Calculated properties

bond breaking in a free PCl molecule to give neutral P and Cl atoms by ωB97M-V//ωB97X-D3(BJ) (remark: not checked against measurements) => energy required to break the bond at T = 0 K 3.43 eV
dissociation of gaseous Mg(NH2) into Mg and NH2 by ωB97M-V//ωB97X-D3(BJ) (remark: not checked against measurements) => energy required to break the bond at T = 0 K 1.73 eV
gas-phase bond fission of TaOCl2 yielding TaCl2 + O by CCSD(T)//ωB97X-D3(BJ) (remark: not checked against measurements; a ground state's spin is unsure) => energy required to break the bond at T = 0 K 8.14 eV
gas-phase bond fission of GeOI yielding GeO + I by ωB97M-V//ωB97X-D3(BJ) (remark: not checked against measurements) => energy required to break the bond at T = 0 K 0.20 eV
the gas-phase dissociation GeHMe2Cl → GeMe2Cl + H by ωB97M-V//ωB97X-D3(BJ) (remark: not checked against measurements) => energy required to break the bond at T = 0 K 3.51 eV
gas-phase bond fission of InCl2(PH3) yielding InCl(PH3) + Cl by r²SCAN-D4//ωB97X-D3(BJ) (remark: not checked against measurements) => energy required to break the bond at T = 0 K 2.32 eV
bond breaking in a free AgBr molecule to give neutral Ag and Br atoms by PBE0-D3(BJ)//ωB97X-D3(BJ) (remark: not checked against measurements; includes a large, rough spin-orbit shift) => energy required to break the bond at T = 0 K 2.76 eV
gas-phase dissociation Si(tBu)Cl3 → Si(tBu)Cl2 + Cl by r²SCAN-D4//ωB97X-D3(BJ) (remark: not checked against measurements) => energy required to break the bond at T = 0 K 4.67 eV
the gas-phase dissociation Sc(OMe) → Sc + OCH3 by PBE0-D3(BJ)//ωB97X-D3(BJ) (remark: not checked against measurements) => energy required to break the bond at T = 0 K 4.37 eV
gas-phase bond fission of CF3CH2OH yielding CF3CHOH + H, parent molecule: 2,2,2-trifluoroethanol by r²SCAN-D4//ωB97X-D3(BJ) (remark: not checked against measurements) => energy required to break the bond at T = 0 K 3.83 eV
the gas-phase dissociation PhNO2 → C6H4NO2 (SMILES O=[N+]([O-])c1[c]cccc1) + H, parent molecule: nitrobenzene by PBE0-D3(BJ)//ωB97X-D3(BJ) (remark: not checked against measurements) => energy required to break the bond at T = 0 K 4.78 eV
gas-phase dissociation InH(OiPr) → InH + OiPr by ωB97M-V//ωB97X-D3(BJ) (remark: not checked against measurements) => energy required to break the bond at T = 0 K 1.87 eV
the gas-phase dissociation SO2Br2 → SO2Br + Br by r²SCAN-D4//ωB97X-D3(BJ) (remark: not checked against measurements) => energy required to break the bond at T = 0 K 1.84 eV
gas-phase dissociation BCl2(NMe3) → BCl(NMe3) + Cl by ωB97M-V//ωB97X-D3(BJ) (remark: not checked against measurements) => energy required to break the bond at T = 0 K 4.30 eV
gas-phase bond fission of Se(SiH3)Cl yielding Se(SiH3) + Cl by B2GP-PLYP-D3(BJ)//ωB97X-D3(BJ) (remark: not checked against measurements) => energy required to break the bond at T = 0 K 2.47 eV
Ni(CO)3(PH3) → Ni(CO)3 + PH3 (gas phase) by PBE0-D3(BJ)//ωB97X-D3(BJ) (remark: not checked against measurements) => energy required to break the bond at T = 0 K 0.98 eV
gas-phase bond fission of WO2H yielding WO2 + H by r²SCAN-D4//ωB97X-D3(BJ) (remark: not checked against measurements) => energy required to break the bond at T = 0 K 3.34 eV
gas-phase dissociation Ru(CO)4(NMe3) → Ru(CO)4 + NMe3 by B2GP-PLYP-D3(BJ)//ωB97X-D3(BJ) (remark: not checked against measurements) => energy required to break the bond at T = 0 K 1.18 eV
gas-phase dissociation TiEtCl2 → TiCl2 + C2H5 by ωB97M-V//ωB97X-D3(BJ) (remark: not checked against measurements) => energy required to break the bond at T = 0 K 2.30 eV
the gas-phase dissociation ZnMe(SMe) → Zn(SMe) + CH3 by CCSD(T)//ωB97X-D3(BJ) (remark: not checked against measurements) => energy required to break the bond at T = 0 K 3.19 eV
gas-phase bond fission of BCl2(OH) yielding BCl(OH) + Cl by PBE0-D3(BJ)//ωB97X-D3(BJ) (remark: not checked against measurements) => energy required to break the bond at T = 0 K 5.07 eV
the gas-phase dissociation CH3Cl → CH3 + Cl by PBE0-D3(BJ)//ωB97X-D3(BJ) (remark: not checked against measurements) => energy required to break the bond at T = 0 K 3.54 eV
gas-phase dissociation Si(NMe2)3(OMe) → Si(NMe2)3 + OCH3 by PBE0-D3(BJ)//ωB97X-D3(BJ) (remark: not checked against measurements) => energy required to break the bond at T = 0 K 4.87 eV
gas-phase bond fission of TaO2H yielding Ta(O)H + O by B2GP-PLYP-D3(BJ)//ωB97X-D3(BJ) (remark: not checked against measurements; a ground state's spin is unsure) => energy required to break the bond at T = 0 K 7.40 eV